The etch step (*O)3TiF + HCl(g) → (*O)2TiClF···*OH (HCl adding across the Ti-O back bond; Ti in place of the reacting Si atom) on α-cristobalite SiO2(101) with 4.9 single silanols per nm² (1.63 nm² cell) was studied in r²SCAN+rVV10 (remark: this method missed its lab check on barriers), where its activation energy from the adsorbed state equals 0.54 eV, its energy of the transition state with respect to the infinitely separated reactants equals 0.04 eV and its energy barrier for the reverse reaction equals 0.45 eV.